DFT results

1. tetragonal Cu4TeSe5 (I4/m): WC (remark: doubtful: it includes the strain energy of another functional's geometry) E_form -0.04 eV atom⁻¹